When thermal atomic layer deposition of NiSi on the Ni/Si-terminated NiSi(111) surface with sequential pulses of allyl(cyclopentadienyl)nickel and SiH2I2 (doses: 10 Pa for 2 s then 100 Pa for 10 s, with 5 s purges) is calculated with a mean-field microkinetic model on rev-vdW-DF2 (worse than guessing on published processes) (remark: this model missed its lab check; the model has no sink for the precursor's carbon, so any that stays limits growth; no growth of NiSi, with solid C favoured; that may be false, as this functional puts deposition too far uphill; not yet steady), the net Ni deposition per ALD cycle at 200 °C is 0.012 atoms/nm², the net Si deposition per ALD cycle at 200 °C is 0.024 atoms/nm², the net Ni deposition per ALD cycle at 300 °C is 0.0083 atoms/nm², the net Si deposition per ALD cycle at 300 °C is 0.017 atoms/nm², the net Ni deposition per ALD cycle at 400 °C is 0.016 atoms/nm² and the net Si deposition per ALD cycle at 400 °C is 0.032 atoms/nm².